gaseous GeFI3, name: fluorotriiodogermane; ωB97X-D3(BJ); zero-point energy: 0.131 eV; lowest harmonic frequency: 64 1/cm; max. harmonic vib. freq.: 715 1/cm
the Σ9 (111)/(-1-15)[1-10] asymmetric tilt grain boundary in rock-salt TaC; PBEsol with spin–orbit coupling + Landauer transport (remark: the same calculation in r2SCAN missed its lab check on pure metals' clean boundaries); resistance-area product: 2.50 fΩ m²; average probability that an electron coming from the (111) grain is reflected: 74.3 %; average probability that an electron coming from the (-1-15) grain is reflected: 71.2 %; G/A (Landauer): 0.2911 ×10¹⁵ S/m²
amorphous indium gallium zinc oxide with an atomic ratio of In:Ga:Zn = 2:1:1, In atom (bonded to 6 O; 2.89 Å from the defect) at interstitial H (charge -1; as a hydroxyl; nearest metals In at 2.8 Å, In at 2.8 Å, In at 2.9 Å, In at 3.0 Å and In at 3.1 Å); HSE06 on r²SCAN geometries (remark: such values missed their lab check, which had only other elements; a learned potential made the glass; it may ionize in a larger cell; metals trap two of the electrons, and in HSE06 such forms are almost never as stable as charge +1; includes a lasting rearrangement of the glass); ¹¹⁵In quadrupole coupling C_Q (eQV_zz/h): 95 MHz
monoclinic ZrO₂, Cᵢ center, charge -1, spin 1/2, about C1 symmetry, nucleus: Zr with 7 O at 2.13 to 2.33 Å and 1 C at 2.19 Å, 2.19 Å from the atom with the most spin; r²SCAN on HSE06 geometries (remark: this charge is never the stable one; the isotropic part lacks core polarization; in a test radical the isotropic part was over 25% off the all-electron value); ⁹¹Zr anisotropic hyperfine coupling constant b (A∥ = a + 2b): -3.48 MHz